First-principles data

Crystal & Case & Functional & Remark & Result \\
\hline
α-cristobalite SiO2(101) with 4.9 single silanols per nm² & etch step (*O)3Si(OH) + H2O(g) + NH3(g) → (*O)2Si(OH)2 + *OH + NH3(g) (H2O breaking the Si-O back bond, with NH3 as the proton's relay), 1.63 nm² cell & transition-state theory on HSE06-D3(BJ)//r2SCAN+rVV10 with a CCSD(T) cluster correction & r2SCAN+rVV10 missed its lab check on barriers; the products lie above the transition state & log10 of the rate constant of crossing the barrier in s⁻¹ (from the adsorbed state, 25 °C) -8.7; log10 of the rate constant of crossing the barrier in s⁻¹ (from the adsorbed state, 250 °C) -0.2; log10 of the rate constant of crossing the barrier in s⁻¹ (from the adsorbed state, 600 °C) 4.3 \\
a-InGaZnO (In:Ga:Zn = 5:1:3) & O atom (bonded to 2 In, 1 Ga and 1 Zn; 3.52 Å from the defect) at interstitial H (charge +1; as a hydroxyl; nearest metals Zn at 2.4 Å, In at 2.7 Å, Ga at 2.8 Å, In at 2.8 Å and Zn at 3.0 Å) & DFT-r2SCAN & such values missed their lab check; a learned potential made the glass & quadrupole coupling C_Q of ¹⁷O 3.57 MHz; field-gradient asymmetry η 0.79 \\